Simulation summary

Compound; Space group; Case; Method; Remark; Result
Cu₂Ru; P3̄m1, No. 164; at the lattice parameters of NiCu₂; DFT (r2SCAN); -; "average nearest-neighbor distance 2.442 Å; average Ru-site bond length (12 nearest neighbors) 2.523 Å"
Hf2Sn2S5Se3; Pm; on the lattice of Hf2Ti2S5Se3; HSE06+D3; -; "average nearest-neighbor distance 2.542 Å; average Sn-site bond length (6 nearest neighbors) 2.581 Å"
Al₄Nb₂Sc; I4/mmm, No. 139; at the lattice parameters of LuNb₂Al₄; DFT (PBEsol); -; "average nearest-neighbor distance 2.721 Å; average Sc-site bond length (20 nearest neighbors) 3.367 Å"
Mg₂O₈Ta₃; C2/m, No. 12; at the lattice parameters of Mg₂V₃O₈; DFT (r2SCAN); -; "average nearest-neighbor distance 1.963 Å; average Ta-site bond length (6 nearest neighbors) 2.014 Å"
NbPt; Pnma, No. 62; at the lattice parameters of NbCo; DFT (PBEsol); -; "average nearest-neighbor distance 2.522 Å; average first-shell bond length around the Pt site 2.696 Å"
tetragonal NiO₆Sr₂W; -; [001] axis strained by +2%, remaining dimensions unchanged; DFT (r2SCAN); -; "average nearest-neighbor distance 2.081 Å; d_min(O–first shell) 1.924 Å; maximum first-shell O–neighbour separation r_max 2.116 Å"
Ag₃Hf₅; P4/mmm, No. 123; at the lattice parameters of Hf₅Pd₃; DFT (r2SCAN); -; "average nearest-neighbor distance 2.894 Å; average Ag-site bond length (8 nearest neighbors) 2.894 Å"
Bi₂Ca₃; R3̄c, No. 167; at the lattice parameters of Sr₃Bi₂; DFT (PBEsol); -; "average nearest-neighbor distance 3.323 Å; average Ca-site bond length (4 nearest neighbors) 3.329 Å"
AlAsInSb; Pmm2, No. 25; at the lattice parameters of InGaSbAs; DFT (r2SCAN); -; "average nearest-neighbor distance 2.609 Å; average Al-site bond length (4 nearest neighbors) 2.587 Å"
Cd₅MgTe₆; P3m1, No. 156; at the lattice parameters of MgZn₅Te₆; DFT (r2SCAN); -; "average nearest-neighbor distance 2.668 Å; average Cd-site bond length (4 nearest neighbors) 2.683 Å"
HgV; P2₁/m, No. 11; at the lattice parameters of VAu; DFT (PBEsol); -; "average nearest-neighbor distance 2.534 Å; average Hg-site bond length (12 nearest neighbors) 2.861 Å"
Na2Mg2AsP; P-4m2; on the lattice of Na2Cd2AsP; DFT (r2SCAN); -; "average nearest-neighbor distance 2.786 Å; average Mg-site bond length (10 nearest neighbors) 3.056 Å"
Cl₃Lu; P6₃/m, No. 176; at the lattice parameters of LuBr₃; r2SCAN+D3(BJ); -; "average nearest-neighbor distance 2.660 Å; average Cl-site bond length (2 nearest neighbors) 2.660 Å"
Hf₃LiO₆; Cm, No. 8; at the lattice parameters of LiTi₃O₆; DFT (r2SCAN); -; "average nearest-neighbor distance 1.946 Å; average Hf-site bond length (6 nearest neighbors) 2.046 Å"
Ni2AlIn; Pmma; +1.2% shear strain between [010] and [100]; DFT (r2SCAN); -; "average nearest-neighbor distance 2.466 Å; d_min(Al–first shell) 2.397 Å; maximum first-shell Al–neighbour separation r_max 2.945 Å"
CsInSe3; Cc; on the lattice of CsAlSe3; hybrid DFT (HSE06); -; "average nearest-neighbor distance 2.669 Å; average In-site bond length (4 nearest neighbors) 2.575 Å"
Mo₃Ni₂O₈; P6₃mc, No. 186; (0001)-plane biaxial strain: +2%, cell clamped out of plane; DFT (r2SCAN); doubtful: this method may have relaxed the cell to another structure than the given one; "average nearest-neighbor distance 1.980 Å; d_min(O–first shell) 1.882 Å; maximum first-shell O–neighbour separation r_max 2.202 Å"
Cr₄Mo₂V₃; P3̄m1, No. 164; sheared by +3% between the [11̄00] and [112̄0] axes; DFT (r2SCAN); -; "average nearest-neighbor distance 2.503 Å; d_min(Cr–first shell) 2.471 Å; maximum first-shell Cr–neighbour separation r_max 2.609 Å"
Al₃Ir₇; C2/m, No. 12; (010)-plane biaxial strain: +2%, cell clamped out of plane; DFT (r2SCAN); -; "average nearest-neighbor distance 2.545 Å; d_min(Ir–first shell) 2.536 Å; maximum first-shell Ir–neighbour separation r_max 3.046 Å"
Ag3AsO3; R3c; +1.5% biaxial strain in the (0001) plane, other dimensions held; DFT (r2SCAN); -; "average nearest-neighbor distance 1.981 Å; d_min(Ag–first shell) 2.271 Å; maximum first-shell Ag–neighbour separation r_max 2.587 Å"
MnS₆Y₂Zr; R3, No. 146; ↑↑↓ spin order; DFT (PBEsol); -; average nearest-neighbor distance 2.530 Å
HfS₃SeTi; Cm, No. 8; sheared by +5.4% between the [001] and [010] axes; HSE06+D3; -; "average nearest-neighbor distance 2.447 Å; d_min(Ti–first shell) 2.415 Å; maximum first-shell Ti–neighbour separation r_max 2.628 Å"
Ga₂InN₆Sb₃; Amm2, No. 38; at the lattice parameters of InGa₂Al₃N₆; DFT (r2SCAN); -; "average nearest-neighbor distance 1.883 Å; average first-shell bond length around the Sb site 2.031 Å"
B₄PuRu; Cmmm, No. 65; [010] axis strained by +3%, remaining dimensions unchanged; DFT (PBEsol); not the ground state; "average nearest-neighbor distance 1.993 Å; d_min(B–first shell) 1.753 Å; maximum first-shell B–neighbour separation r_max 1.894 Å"
Br₃V; C2/m, No. 12; ↑↓↑↓ spin stacking of (100) planes; r2SCAN+D3(BJ); doubtful; average nearest-neighbor distance 2.501 Å
CaNiF6; R-3; +3.6% biaxial strain in the (11-20) plane, other dimensions held; hybrid DFT (HSE06); -; "average nearest-neighbor distance 1.836 Å; d_min(Ca–first shell) 2.285 Å; maximum first-shell Ca–neighbour separation r_max 2.323 Å"
K₄NiPdS₄; C2/m, No. 12; (001)-plane biaxial strain: -3.6%, cell clamped out of plane; hybrid DFT (HSE06); -; "average nearest-neighbor distance 2.608 Å; d_min(Pd–first shell) 2.353 Å; maximum first-shell Pd–neighbour separation r_max 2.353 Å"
CdF₂H₄O₂; C2/m, No. 12; at the lattice parameters of H₄NiO₂F₂; r2SCAN+rVV10; -; "average nearest-neighbor distance 1.218 Å; average Cd-site bond length (6 nearest neighbors) 2.183 Å"
Co₂GaNi₂Sb; P6̄m2, No. 187; at the lattice parameters of Co₂Au₂GaSb; DFT (PBEsol); -; "average nearest-neighbor distance 2.492 Å; average Ni-site bond length (14 nearest neighbors) 2.845 Å"
ErAuAg4; F-43m; -; DFT (PBEsol); not the ground state; "average nearest-neighbor distance 2.862 Å; a-axis length 7.668 Å; average Ag-site bond length (6 nearest neighbors) 2.711 Å"
L10 FeNi; -; sheared by +2.25% between the [100] and [001] axes; DFT (PBEsol); -; "average nearest-neighbor distance 2.463 Å; d_min(Ni–first shell) 2.463 Å; maximum first-shell Ni–neighbour separation r_max 2.503 Å"
CoIn₄; Ibam, No. 72; at the lattice parameters of Mg₄Co; DFT (PBEsol); -; "average nearest-neighbor distance 2.645 Å; average In-site bond length (2 nearest neighbors) 2.669 Å"